orthorhombic V₂W₂C₃ [Imm2, No. 44] by HSE06 → theoretical band-gap energy 0.00 eV